Calculated properties

Within r2SCAN+rVV10, monoclinic (P21/c) Hf0.5Zr0.5O2 with Gd on 12.5% and Ti on 6.25% of cation sites and compensating vacancies on 3.12% of O sites (relaxed lattice parameters and positions (zero stress), one Hf13Zr13Gd4Ti2O62 SQS, no configurational averaging) is found to have a density of 7.717 g/cm³ and an effective polar phonon frequency of 323 cm-1.

wurtzite AlN with Sr on 4.17% of the cation sites and Ge on 4.17% of the cation sites (stress-free, one quasi-random Al44Sr2Ge2N48 cell) was studied in r2SCAN+rVV10, where its density equals 3.517 g/cm³, its effective polar phonon frequency (perpendicular to c) equals 645 cm-1 and its effective polar phonon frequency (along c) equals 558 cm-1.

Within rev-vdW-DF2, solid Ir(hfac)3 (molecular crystal, space group P21/c, 4 formula units per primitive cell, hypothetical packing copied from the Cr analogue) is found to have a density of 2.495 g/cm³ and a lattice constant along the unique axis of 13.030 Å.

Within rev-vdW-DF2, solid Ga(dmap)2Cl (molecular crystal, space group P-1, 2 formula units per primitive cell) is found to have a density of 1.461 g/cm³ and a lowest optical phonon wavenumber at Γ of 32 cm-1.

gadolinium-doped Hf0.5Zr0.5O2 in the polar Pca2_1 phase, Gd on 6.25% of cation sites with compensating V_O on 1.56% of O sites (film orientation (111), +2% biaxial strain, Hf15Zr15Gd2O63 simulation cell, one quasi-random structure) was studied in r2SCAN+rVV10, where its density equals 8.029 g/cm³ and its effective polar phonon frequency equals 274 cm-1.

Within r2SCAN+rVV10, polar orthorhombic (Pca21) HfO2 with Cd on 6.25% of the cation sites and compensating vacancies on 3.12% of the O sites (stress-free, one quasi-random Hf30Cd2O62 cell) is found to have a density of 10.224 g/cm³ and an effective polar phonon frequency of 307 cm-1.

Within DFT-r2SCAN, non-crystalline W39Si23N38 (nonmagnetic calculation) (remark: not checked against measurements; a learned potential made the glass) is found to have a density of 10.99 g/cm³ and a density of states at the Fermi level of 0.27 states/(eV atom).

Within DFT-PBEsol, molybdenum atoms randomly occupying silicon lattice sites in trimolybdenum silicide (No. 223) (defect-to-lattice-site ratio 12.0:100, corresponding to 48% of the silicon positions) is found to have a density of 9.75 g/cm³ and a volume change from the perfect crystal with as many sites (uncertain by 0.5 points or more) of 4.1 %.

Within rev-vdW-DF2, solid Hf(C8H14NO2)2(OtBu)2 (C8H14NO2 has SMILES CC1(C)COC(C(C)(C)[O-])=N1) (molecular solid crystallizing in P21/c, primitive cell containing 4 formula units) is found to have a density of 1.462 g/cm³ and a lattice constant along the unique axis of 18.733 Å.

Within DFT-r2SCAN, non-crystalline Hf41Si11N48 (nonmagnetic calculation) (remark: not checked against measurements; a learned potential made the glass) is found to have a density of 9.89 g/cm³ and a density of states at the Fermi level of 0.15 states/(eV atom).

Within DFT-PBEsol, Ru80Si20 with an amorphous structure (prepared by the melt-quenching technique) (remark: a learned potential made the glass) is found to have a density of 10.7 g/cm³.

monoclinic (P21/c) ZrO2 with Al on 6.25% of the cation sites and compensating vacancies on 1.56% of the O sites, with the dopants filling adjacent cation planes in turn, normal to the polar phase's b axis (stress-free, Zr30Al2O63 cell) was studied in r2SCAN+rVV10, where its density equals 5.655 g/cm³ and its effective polar phonon frequency equals 343 cm-1.

P21/c Hf0.5Zr0.5O2 with 3.12% of the cations replaced by Ba, charge-balanced by O vacancies at 1.56% site concentration (coherent with the (111) plane of the polar phase at +2% biaxial strain, in its own most stable orientation, one SQS supercell (Zr16Hf15BaO63)) was studied in r2SCAN+rVV10, where its density equals 8.094 g/cm³ and its effective polar phonon frequency equals 334 cm-1.

charge-compensated Sb-doped tetragonal ZrO2 (P42/nmc) with Sb on 12.5% of cation sites and vacancies on 3.12% of O sites (relaxed lattice parameters and positions (zero stress), one Zr28Sb4O62 SQS, no configurational averaging) was studied in r2SCAN+rVV10 (remark: the tetragonal cell is distorted, and is tetragonal only on average), where its density equals 6.101 g/cm³ and its effective polar phonon frequency equals 242 cm-1.

Within rev-vdW-DF2, solid Hf(C4H9Se)2(C5H5)2 (C4H9Se has SMILES CC(C)(C)[Se-]) (molecular crystal, space group P41212, 4 formula units per primitive cell, hypothetical packing copied from the Zr analogue) is found to have a density of 2.013 g/cm³, a lattice constant a of 9.986 Å, a lattice constant c of 19.222 Å and a lowest optical phonon wavenumber at Γ of 14 cm-1.

HfO2 (polar orthorhombic, Pca2_1) co-doped with La on 12.5% and Ce on 6.25% of cation sites, with charge-compensating vacancies on 3.12% of the O sublattice (relaxed lattice parameters and positions (zero stress), one Hf26La4Ce2O62 SQS, no configurational averaging) was studied in r2SCAN+rVV10 (remark: the polar phase is strongly distorted), where its density equals 9.605 g/cm³ and its effective polar phonon frequency equals 272 cm-1.

Within DFT-PBEsol, carbon atoms randomly occupying nitrogen lattice sites in tantalum mononitride (No. 225) (defect-to-lattice-site ratio 5.8:100, corresponding to 12% of the nitrogen positions) (remark: the perfect host distorts too) is found to have a density of 15.3 g/cm³ and a volume change from the perfect crystal with as many sites (uncertain by 0.5 points or more) of 0.7 %.

solid C2H8ClNOSi (SMILES C[N+]1(C)O[SiH2-]1Cl) (molecular crystal, space group P-1, 2 formula units per primitive cell) was studied in rev-vdW-DF2, where its density equals 1.380 g/cm³ and its lowest optical phonon wavenumber at Γ equals 53 cm-1.

Within rev-vdW-DF2, solid TiBr4 (molecular crystal, space group Pa-3, 8 formula units per primitive cell) is found to have a density of 3.525 g/cm³, a lattice constant of 11.147 Å and a lowest optical phonon wavenumber at Γ of 26 cm-1.

Within r2SCAN+rVV10, HfO2 (polar orthorhombic, Pca2_1) co-doped with Gd on 3.12% and Sc on 3.12% of cation sites, with charge-compensating vacancies on 1.56% of the O sublattice (relaxed lattice parameters and positions (zero stress), one Hf30GdScO63 SQS, no configurational averaging) is found to have a density of 10.204 g/cm³ and an effective polar phonon frequency of 308 cm-1.

neodymium-doped HfO2 in the polar Pca2_1 phase, Nd on 12.5% of cation sites with compensating V_O on 3.12% of O sites (relaxed lattice parameters and positions (zero stress), one Hf28Nd4O62 SQS, no configurational averaging) was studied in r2SCAN+rVV10 (remark: the polar phase is strongly distorted), where its density equals 9.956 g/cm³ and its effective polar phonon frequency equals 275 cm-1.

Within DFT-PBEsol, randomly distributed H interstitials in IrAl (No. 221) (defect-to-lattice-site ratio 11.8:100) (remark: a cell changed shape, which a film might not allow; not fully relaxed) is found to have a density of 13.1 g/cm³ and a volume change from the perfect crystal with as many sites (uncertain by 0.5 points or more) of 4.2 %.

monoclinic (P21/c) ZrO2 with Fe on 12.5% of the cation sites and compensating vacancies on 3.12% of the O sites (stress-free, one quasi-random Zr28Fe4O62 cell) was studied in r2SCAN+rVV10, where its density equals 5.680 g/cm³ and its effective polar phonon frequency equals 336 cm-1.

lanthanum–germanium co-doped tetragonal Hf0.5Zr0.5O2 (P42/nmc), on 12.5% and 6.25% of cation sites respectively, with 3.12% of O sites vacant as compensation (relaxed lattice parameters and positions (zero stress), one Hf13Zr13La4Ge2O62 SQS, no configurational averaging) was studied in r2SCAN+rVV10 (remark: the tetragonal cell is distorted, and is tetragonal only on average; the atoms moved further after the cell was relaxed, which leaves some stress), where its density equals 7.821 g/cm³ and its effective polar phonon frequency equals 263 cm-1.